Computed values

Compound, Symmetry, Theory, Atomic volume [Å³/atom]
HfSe3, Cmcm, r2SCAN+rVV10, 24.0
RbCu2TeSe, "I4mm, #107", r2SCAN, 24.6
CrNi9Zn2, "P4/mmm, #123", r2SCAN, 11.0
PdH2I8, P-1, r2SCAN+rVV10, 34.6